Simulation summary

RbVCl3 [P63/mmc], +2.25% biaxial strain in the (0001) plane | DFT (r2SCAN) (remark: without LO-TO splitting) | highest optical phonon frequency at Γ: 332 cm^-1
Hf2Pb3O7 [I4/mmm] | SevenNet-l3i5 (machine-learned potential) (remark: without LO-TO splitting) | highest optical phonon frequency at Γ: 665 cm^-1
CdMgPI [P3m1], biaxially strained by -0.5% in the (0001) plane | PBEsol+D3(BJ) (remark: without LO-TO splitting) | highest optical phonon frequency at Γ: 403 cm^-1
Zr4Ta2CN5 [P3m1] | PET-OMat-S (machine-learned potential) (remark: without LO-TO splitting) | highest optical phonon frequency at Γ: 561 cm^-1
BiCl [C2/m] | rVV10 (remark: without LO-TO splitting) | highest optical phonon frequency at Γ: 216 cm^-1
RbBe2BO3F2 [R32], on the lattice of KBe2BO3F2 | DFT (PBE) (remark: without LO-TO splitting) | highest optical phonon frequency at Γ: 1278 cm^-1
Pd3FeB4 [Cm] | MACE-MPA-0 (machine-learned potential) (remark: without LO-TO splitting) | highest optical phonon frequency at Γ: 756 cm^-1
Ca3CSe [Pm-3m] | rSCAN (remark: without LO-TO splitting) | highest optical phonon frequency at Γ: 379 cm^-1